Simulation summary

Nb2Ni7 (space group C2/m), (001) surface, 11.7 Å film
functional: rMS-RPBEl
work function: 4.93 eV

Cd₂Zn₂SeTe₃ (space group P4̄m2), Au-for-Cd substitution, 1 in 8
functional: HSE06 hybrid DFT
computed widest gap near the Fermi level: 1.202 eV
computed gap between filled and empty levels: 0.000 eV

EuIn2Ir4Ge4 (space group I-42m), (001) surface, 8.7 Å film
functional: GGA-PBEsol
work function: 4.93 eV

V2CrMo3Mn6 (space group I4mm)
functional: r2SCAN meta-GGA
remark: doubtful: the cells may be in different spin or electronic states, so their differences needn't come from the stated change
density: 8.689 g/cm³
mean distance to the nearest neighbour: 2.470 Å
lattice constant a: 4.061 Å
lattice constant c: 17.88 Å
mean distance from Cr to its 8 nearest neighbours: 2.478 Å
mean distance from Mo to its 8 nearest neighbours: 2.571 Å

Bi₂In₂Sb₂Te₉ (space group Cm)
functional: rVV10
energy of formation: -0.19 eV per atom

TaNbNi₈Al₂ (space group P4̄m2)
functional: HSE06 hybrid DFT
density of states within about 0.4 eV of the Fermi level: 0.595 states/eV per atom
energy of mixing from NbNi4Al and TaNi4Al in the F-43m structure: -0.595 meV/atom

ZnS2C2O6F6 (space group R-3)
functional: r²SCAN+D3(BJ)
volume: 12.6 Å³ per atom

TaV₂Mn₃ (space group P4/mmm), neutral B interstitial, 24-atom cell
functional: HSE06 hybrid DFT
density of states within about 0.4 eV of the Fermi level: 0.261 states/eV per atom

Ta₅B₂Ge (space group Fmmm)
functional: r2SCAN meta-GGA
density of states within about 0.4 eV of the Fermi level: 0.305 states/eV per atom

Hf₃Zr₃P₂As₂ (space group Cm)
functional: DFT-LDA
remark: doubtful: it includes the strain energy of another functional's geometry
energy of mixing from Hf3PAs and Zr3PAs in the Cmcm structure: -0.393 meV/atom

CuSn₂As₃ (space group Cc), Si-for-As substitution (site 2 of 3), 1 in 18
functional: r2SCAN meta-GGA
computed gap between filled and empty levels: 0.000 eV

T-yttrium niobate, (001) face, 13.6 Å film
functional: GGA-PBEsol
electron affinity: 3.58 eV

PtSeTe (space group P3̄m1)
functional: r²SCAN+D3(BJ)
density of states within about 0.4 eV of the Fermi level: 0.313 states/eV per atom

Mg₂ZrRh (space group P4mm), (110) face, 4.6 Å film
functional: HSE06 hybrid DFT
remark: doubtful: it includes the strain energy of another functional's geometry
surface energy: 1.18 J/m²

IrTe₅, (010)-oriented slab, about 8 Å thick, with Se for the outermost Te
functional: r2SCAN meta-GGA
work function: 5.27 eV

D022 VPd₃, (100) face, 5.7 Å film
functional: r2SCAN meta-GGA
remark: not the ground state; doubtful
work function: 4.56 eV